At the r2SCAN level, Sc6Ni5 in Immm, orthorhombic shows an unscreened plasma energy of the conduction electrons of 3.45 eV, a lowest unscreened intraband plasma energy over electric-field directions of 2.45 eV, a ħω of the lowest plasmon of 13.24 eV, a LSPR quality factor −ε′/ε″ (λ = 633 nm) of 0.09, an opaque-surface solar absorptance α_sol of 42 % and a visible light transmission (VLT) through a 10 nm film of 43 %.

According to r2SCAN, La3Pt4Zn7 in C2/m has an unscreened plasma energy of the conduction electrons of 3.52 eV, a lowest unscreened intraband plasma energy over electric-field directions of 2.73 eV, a ħω of the lowest plasmon of 12.92 eV, a LSPR quality factor −ε′/ε″ (λ = 633 nm) of 0.47, an opaque-surface solar absorptance α_sol of 36 % and a visible light transmission (VLT) through a 10 nm film of 29 %.